Computed values

ringwoodite (Mg2SiO4), Ir-for-Mg substitution, 1-in-8 replacement | DD-r2SCANH | theoretical E_gap (HOMO-LUMO) 3.452 eV | total magnetization of the cell 1 Bohr magnetons | highest spin moment of any atom 0.710 Bohr magnetons
NbGaF6 (R-3), Zr substituting for Nb, 1 in 4 | r²SCAN | theoretical E_gap (HOMO-LUMO) 0.000 eV
Zn3Hg3SeTe5 (Pm), Cu-for-Hg substitution (site 3 of 3), 1-in-6 replacement | N12 | theoretical E_gap (HOMO-LUMO) 0.000 eV
GdBiO3 (Cm), N substituting for O (site 4 of 4), 16.7% N | HSE06 | theoretical E_gap (HOMO-LUMO) 2.170 eV | total magnetization of the cell 15 Bohr magnetons | highest spin moment of any atom 6.926 Bohr magnetons
In2Al2BAs5 (R3m), neutral In vacancy (site 1 of 2), 40-atom cell | HSE06 | theoretical E_gap (HOMO-LUMO) 0.000 eV
stannite SnCdAg2S4, Bi-for-S substitution, 1-in-16 replacement | HSE06 | theoretical E_gap (HOMO-LUMO) 0.000 eV
HgCd2Se2Te (P3m1), S-for-Te substitution, 1-in-4 replacement | SG4 | theoretical E_gap (HOMO-LUMO) 0.000 eV
CaPtP (Pmc21), neutral Pt vacancy (site 1 of 2), 24-atom cell | r²SCAN | theoretical E_gap (HOMO-LUMO) 0.000 eV
V3BaO8 (P2_1/m), F-for-O substitution (site 3 of 6), 1-in-32 replacement | HSE12 | theoretical E_gap (HOMO-LUMO) 3.174 eV | total magnetization of the cell 5 Bohr magnetons | highest spin moment of any atom 0.778 Bohr magnetons
ordered Sn0.125Ge0.125Si0.75 (Pmm2), P-for-Ge substitution, 1-in-4 replacement | LDA | theoretical E_gap (HOMO-LUMO) 0.000 eV
SnSrGe (P3m1) | AM05 | theoretical E_gap (HOMO-LUMO) 0.000 eV
AlGaSc2N4 (Pm), neutral Sc vacancy (site 1 of 2), 32-atom simulation cell | DD-r2SCANH | theoretical E_gap (HOMO-LUMO) 1.812 eV | total magnetization of the cell 3 Bohr magnetons | highest spin moment of any atom 0.697 Bohr magnetons
HfZrTiPd4As4 (P1) | HSE06 | theoretical E_gap (HOMO-LUMO) 0.000 eV
GaIn5Sb6 (Cm), Bi-for-Sb substitution (site 4 of 6), 1-in-18 replacement | HSE06 | theoretical E_gap (HOMO-LUMO) 0.115 eV
hexagonal GaInO3, B-for-Ga substitution, 1-in-6 replacement | HSE06 | theoretical E_gap (HOMO-LUMO) 2.681 eV
ordered Sc0.5In0.5N (C2/c), neutral N interstitial, 32-atom simulation cell | HSE06 | theoretical E_gap (HOMO-LUMO) 1.035 eV | total magnetization of the cell 1 Bohr magnetons | highest spin moment of any atom 0.204 Bohr magnetons
V2HfO6 (C2/m), Sb-for-vanadium substitution, 1-in-6 replacement | r²SCAN | theoretical E_gap (HOMO-LUMO) 0.322 eV
Al6PAs5 (P-4m2), neutral As antisite on the Al site (site 2 of 3), 48-atom simulation cell | WC | theoretical E_gap (HOMO-LUMO) 0.000 eV
GeSi7 (R3m), neutral Ge vacancy (site 1 of 2), 48-atom cell | MS-PBEl | theoretical E_gap (HOMO-LUMO) 0.000 eV
ZnCsAs (P6_3/mmc), neutral F interstitial, 24-atom simulation cell | PBEsol | theoretical E_gap (HOMO-LUMO) 0.000 eV
wolframite-type MoNiO4 (P2/c), La-for-Mo substitution, 1-in-4 replacement | PBEsol (remark: not the ground state; doubtful: the cell isn't fully relaxed) | theoretical E_gap (HOMO-LUMO) 0.000 eV
SnHgRbCs (Amm2), neutral Sn vacancy (6-fold site), 32-atom simulation cell | optB88-vdW | theoretical E_gap (HOMO-LUMO) 0.000 eV
Ga5AlAs2Sb4 (Cm) | vdW-DF2 | theoretical E_gap (HOMO-LUMO) 0.000 eV
ordered InAs0.25Sb0.75 (Pm) | HSE06 | theoretical E_gap (HOMO-LUMO) 0.000 eV